Calculations on Hf2SeBr2 (P63/mmc) with r2SCAN+D4 yield a density of 8.74 g/cm³, an energy above competing phases of 25 meV/atom and a states at Fermi level of 0.04 per eV per atom.
Calculations on Cu₂Hg₂SnO₅ (P1̄) with r2SCAN+U+rVV10 yield a density of 8.32 g/cm³ and an energy above competing phases of 133 meV/atom.
Calculations on Ga₂TaSe₅ (P1) with r2SCAN+rVV10 yield a density of 6.15 g/cm³, an energy above competing phases of 61 meV/atom, a cohesive energy of 4.21 eV/atom and a states at Fermi level of 0.25 per eV per atom.
Calculations on MnZr₂S₄ (Fd3̄m) with DFT (r2SCAN) yield a density of 4.11 g/cm³, an energy above competing phases of 57 meV/atom, a cohesive energy of 5.37 eV/atom and a states at Fermi level of 0.54 per eV per atom.